First-principles data

Sn3Se2Te [P-3m1] by DFT-r2SCAN => atomic volume 28.9 Å³ per atom
CuZnS2 [P3m1] by DFT-PBEsol => calculated energy gap 0.00 eV
Zn6S3SeTe2 [P3m1], Sb(S) (site 1 of 3), 1 in every 9 substituted by DFT-PBE => unit cell dimension a 4.065 angstrom, lattice parameter c 20.17 angstrom, mean distance between the dopant and its 4 nearest neighbours 2.574 angstrom, volumetric strain based on volume per atom 1.679 %
body-centered cubic niobium, (111)-oriented surface, 17.9 Å thick by DFT-PBEsol => surface energy per unit area 2.67 J/m2; vs expt.: Nb (Im-3m): mean surface energy 2.21 J/m² (at melting point, in vacuum, zero creep)
ordered ZnSe0.25Te0.75 [R3m], neutral V(Zn) (site 4 of 4), supercell size: 32 atoms by DFT-PBE => average outward relaxation of the first-neighbor shell around the defect -0.162 angstrom, maximum host-atom displacement 0.224 angstrom
Hf2SnSiO8 [I-4m2], Ge substituting for Si, 1 in 4 by DFT-PBEsol => calculated largest E_g near the Fermi energy 3.348 eV, calculated occupied-unoccupied gap 3.348 eV
rubidium hexafluoroarsenate [R-3], (11-20)-oriented surface, 3.8 Å thick by PBEsol+D3(BJ) (remark: doubtful: it includes the strain energy of another functional's geometry) => surface energy per unit area 0.18 J/m2
HfTa2C3 [C2/m], N(C) (site 1 of 2), 1 in every 15 substituted by DFT-r2SCAN => substitution energy E_sub -1.09 eV